First-principles data

With transition-state theory on r2SCAN+rVV10, we obtain for (dimethylamino)dimethyl(octyl)silane adsorbed on clean TiN (100) facet (1.78 nm² cell) (remark: not checked against measurements; crowded by its periodic images) an Arrhenius activation energy for molecular desorption (250 °C) of 1.83 eV, a log10 of the attempt frequency for molecular desorption in s⁻¹ at 250 °C of 21.5, a log10 k_des (k_des in s⁻¹) for desorption of the intact molecule at 150 °C of -0.2, a log10 k_des (k_des in s⁻¹) for desorption of the intact molecule at 250 °C of 3.9, a log10 k_des (k_des in s⁻¹) for desorption of the intact molecule at 350 °C of 6.8 and a log10 k_des (k_des in s⁻¹) for desorption of the intact molecule at 450 °C of 8.8.

With HSE06-D3(BJ)//r2SCAN+rVV10, we obtain for the reaction Mo(CO)5* + H2 → Mo(CO)5(H2) (which leaves the surface) on methylated amorphous SiO2 (a model of SiOCH), with 2.8 Si-CH3 and 1.4 OH per nm², carrying the product of Mo(CO)6 → Mo(CO)5* + CO (1.45 nm² cell) (remark: not checked against measurements; one patch of a glass that a learned potential made; the slab may have a lower form) a barrier height measured from the adsorbed state of 0.47 eV, a TS energy relative to separated reactants of 0.35 eV, a reaction energy before product desorption, relative to the separated reactants of -0.06 eV, an overall reaction energy, separated reactants to separated products of 0.52 eV and a desorption energy of the gaseous by-product of 0.59 eV.

Calculations on the reaction Ru(acac)3 → C15H20O6Ru* + H* (by C-H scission; Ru(acac)3 = tris(acetylacetonato)ruthenium) on clean (110) facet of W (1.48 nm² cell) with r2SCAN+rVV10 (remark: this method missed its lab check on barriers; a lower path may exist; crowded by its periodic images) yield a TS energy relative to separated reactants of -5.78 eV.

With r2SCAN+rVV10, we obtain for the reaction RuO4 → RuO3* + O* at a full inhibitor layer of octylphosphonic acid (bound by OctPO3H2 → PC8H18O3* + ½ H2; 5.4 per nm²) on clean (111) facet of Cu (1.48 nm² cell) (remark: not checked against measurements; a higher saddle may lie on the way; the inhibitors move aside, over an unknown barrier) a TS energy relative to separated reactants of 0.74 eV, a barrier height measured from the adsorbed state of 1.24 eV and a transition-state energy difference between the inhibited and uninhibited surfaces (inhibited − uninhibited, each at its best site) of 3.55 eV.

Calculations on the reaction N-H* + Hf(NMe2)4 → N-Hf(NMe2)3* + HNMe2 (Hf(NMe2)4 = tetrakis(dimethylamido)hafnium) on aminated monoclinic HfO2(001) surface with 3.8 NH2 and 3.8 OH groups per nm² (all in bridging sites) (1.06 nm² cell) with rev-vdW-DF2//r2SCAN+rVV10 (remark: not checked against measurements; the slab has a lower form) yield a reaction energy before product desorption, relative to the separated reactants of -1.08 eV, an overall reaction energy, separated reactants to separated products of -0.81 eV, an overall energy change from isolated reactants to isolated products (with annealing of the surface) of -0.87 eV and a desorption energy of the gaseous by-product of 0.27 eV.

Calculations on the reaction [C6H5N]H* + Mo(MeCp)(CO)2(NO) → [C6H5N]Mo(CO)2(NO)* + MeCpH (Mo(MeCp)(CO)2(NO) = dicarbonyl(methylcyclopentadienyl)(nitrosyl)molybdenum) at a full inhibitor layer of aniline (bound by aniline → C6H6N* + ½ H2; 2.6 per nm²) on clean (110) facet of Mo (1.54 nm² cell) with rev-vdW-DF2//r2SCAN+rVV10 (remark: not checked against measurements; from a constrained structure, not a true saddle; the true top may be higher) yield a TS energy relative to separated reactants of 2.19 eV and a barrier height measured from the adsorbed state of 2.81 eV.

Calculations on the reaction HfCl4 → HfCl3* + Cl* at a full inhibitor layer of 1-hexene (bound by BuCHCH2 → C6H11* + ½ H2; 4.4 per nm²), less one molecule per cell, on bare Ru(0001) (1.57 nm² cell, gas at 10 Pa) with transition-state theory on r2SCAN+rVV10 (remark: not checked against measurements; from a constrained structure, not a true saddle; the inhibitors move aside, over an unknown barrier; the product can fall back, so it assumes a further step that takes 1 s; the top may be a constrained point on the way into the layer; with estimated vibrations) yield a lg(r_net / s⁻¹) per site, competing pathways excluded, T = 150 °C of 1.4, a lg(r_net / s⁻¹) per site, competing pathways excluded, T = 250 °C of -0.8 and a lg(r_net / s⁻¹) per site, competing pathways excluded, T = 350 °C of -2.8.